DFT results

Formula & System & Theory & Remark & Result \\
\hline
amorphous indium gallium zinc oxide with an atomic ratio of In:Ga:Zn = 1:2:1 & Ga atom (with a share of the trapped electrons; neighbours O at 1.85, 1.85 and 1.95 Å; nearest metal In at 2.71 Å; 2.54 Å from the defect) at an O vacancy holding one H (charge -1; as H on metal; the missing O was bonded to 1 In and 2 Ga; nearest metals Ga at 1.9 Å, In at 2.0 Å, Ga at 2.5 Å, Zn at 2.7 Å and In at 3.1 Å) & LAK on r²SCAN geometries & such values missed their lab check; a learned potential made the glass; metals trap two of the electrons, and in HSE06 such forms are almost never as stable as charge +1; includes a lasting rearrangement of the glass; the sign means little, as η is near 1 & ⁷¹Ga quadrupole coupling constant (C_Q) -12.5 MHz; asymmetry parameter η of the electric field gradient tensor 0.99 \\
Ga₂O₃ with an amorphous structure & Ga atom (bonded to 4 O; 2.84 Å from the defect) at an O vacancy with one H 2.5 Å away (charge -1; as H on metal; the missing O was bonded to 3 Ga; the metals nearest to the vacant site are Ga at 1.1 Å, Ga at 1.6 Å, Ga at 2.5 Å, Ga at 3.1 Å and Ga at 3.4 Å) & HSE06 on r²SCAN geometries & such values missed their lab check; a learned potential made the glass; metals trap two of the electrons & ⁷¹Ga quadrupole coupling constant (C_Q) -20.5 MHz \\
amorphous ternary oxide containing gallium and zinc in a mole ratio of 5 to 1 & Ga atom (bonded to 5 O; 3.92 Å from the defect) at interstitial H (charge -1; as H on metal; nearest metals Ga at 1.5 Å, Ga at 2.5 Å, Ga at 2.8 Å, Ga at 2.9 Å and Ga at 2.9 Å) & r2SCAN meta-GGA & such values missed their lab check; a learned potential made the glass; usually not the lowest form at this charge; includes a lasting rearrangement of the glass & ⁷¹Ga quadrupole coupling constant (C_Q) -12.7 MHz; asymmetry parameter η of the electric field gradient tensor 0.63 \\
amorphous In-Ga-Zn oxide (In:Ga:Zn = 2:3:1) & Ga atom (bonded to 4 O; to 5 O without the defect; 2.13 Å from the defect) at interstitial H (charge -1; as a hydroxyl; nearest metals Ga at 2.1 Å, Ga at 2.3 Å, In at 2.4 Å, Zn at 2.7 Å and Zn at 3.2 Å) & LAK on r²SCAN geometries & such values missed their lab check; a learned potential made the glass; the structure isn't a minimum in HSE06; metals trap two of the electrons, and in HSE06 such forms are almost never as stable as charge +1 & ⁷¹Ga quadrupole coupling constant (C_Q) 23.6 MHz \\
amorphous In-Ga oxide (In:Ga = 3:1) & Ga atom (bonded to 4 O; 2.34 Å from the defect) at interstitial H (charge -1; as a hydroxyl; nearest metals Ga at 2.3 Å, In at 2.6 Å, In at 2.8 Å, Ga at 3.0 Å and In at 3.3 Å) & r2SCAN meta-GGA & such values missed their lab check; a learned potential made the glass; the structure isn't a minimum in HSE06; it may ionize in a larger cell; metals trap two of the electrons, and in HSE06 such forms are almost never as stable as charge +1; includes a lasting rearrangement of the glass & ⁷¹Ga quadrupole coupling constant (C_Q) -13.2 MHz; asymmetry parameter η of the electric field gradient tensor 0.56 \\
a-InGaZnO₄ model prepared by cooling at 270 K/ps & Ga atom (bonded to 4 O; 2.54 Å from the defect) at an O vacancy with one H 4.6 Å away (charge +1; as H on metal; the missing O was bonded to 1 In and 3 Zn; the metals nearest to the vacant site are Zn at 1.9 Å, Zn at 2.3 Å, In at 2.6 Å, Zn at 2.9 Å and Ga at 3.2 Å) & r2SCAN meta-GGA & such values missed their lab check; a learned potential made the glass; includes a lasting rearrangement of the glass; the sign means little, as η is near 1 & ⁷¹Ga quadrupole coupling constant (C_Q) -18.0 MHz; asymmetry parameter η of the electric field gradient tensor 0.95 \\
amorphous indium gallium zinc oxide with an atomic ratio of In:Ga:Zn = 3:2:1 & Ga atom (bonded to 5 O at 1.84 to 2.00 Å), defect-free, quenched sample 6 & r2SCAN meta-GGA & such values missed their lab check; a learned potential made the glass & ⁷¹Ga quadrupole coupling constant (C_Q) -15.7 MHz; asymmetry parameter η of the electric field gradient tensor 0.86 \\
amorphous indium gallium zinc oxide with an atomic ratio of In:Ga:Zn = 1:4:1 & Ga atom (bonded to 4 O; 3.98 Å from the defect) at an O vacancy (charge +2; the missing O was bonded to 2 Ga and 1 Zn; nearest metals Ga at 1.6 Å, Ga at 2.4 Å, Zn at 2.7 Å, Ga at 3.0 Å and Ga at 3.5 Å) & LAK on r²SCAN geometries & such values missed their lab check; a learned potential made the glass; includes a lasting rearrangement of the glass & ⁷¹Ga quadrupole coupling constant (C_Q) 13.7 MHz \\